Computed values

crystal  space group  theory  enthalpy of formation [eV/atom]  experiment
K3LiMg2Mn2Zn7P8Te  Cm, #8  r²SCAN  -0.57  -
Pt2HfAl  Fm-3m, #225  r²SCAN  -1.07  -
BaSr5As3  Cmmm  r²SCAN  -1.03  -
Bi2Cu2O5  Pbcm, #57  r2SCAN+rVV10  -1.09  -
Au2Sn2O3  Pm  r2SCAN+rVV10  -1.23  -
Mg2MnRuN4  P4/mmm, #123  r²SCAN  -0.37  -
KMn4As3  P4/mmm  r2SCAN+rVV10  -0.55  -
CaY2HfSe6  R3, #146  r²SCAN  -1.97  -
GaTi2SiN5  C2/m, #12  r²SCAN  -1.23  -
Mn7OF12  P-4, #81  r2SCAN+U+rVV10  -2.55  -
Hf4NiB  C2/m, #12  r²SCAN  -0.38  -
Ni10Si3O16  R-3m  r2SCAN+U  -1.83  -
CuPtO2  Cmme  r2SCAN+U  -0.71  -
SrNbO2  P-1  r²SCAN  -2.62  -
HfGe2N4  P6_3/mmc, #194  r²SCAN  -0.58  -
MnScHf2O5N  P31m, #157  r2SCAN+U  -3.02  -
LiFeRh4Ga6  C2/m, #12  r²SCAN  -0.54  -
Ca2Ga(CN2)2N  Cmc2_1, #36  r²SCAN  -0.89  -
HgNi8O9  R-3m, #166  r2SCAN+U  -1.14  -
TiGe3N5  P6_3/mmc, #194  r²SCAN  -0.28  -
LiSrCuO2  P4_122, #91  r²SCAN  -1.88  -
AgO  P4_2/mmc, #131  r2SCAN+rVV10  -0.17  AgO (P21/c): formation enthalpy = -12.15 kJ/mol (298 K)
Al3Sn2F17  Cm, #8  r²SCAN  -3.26  -
In2Te3  R3m  r2SCAN+rVV10  -0.39  In2Te3 (F-43m): formation enthalpy = -47.4 kcal/mol (298 K, combustion calorimetry)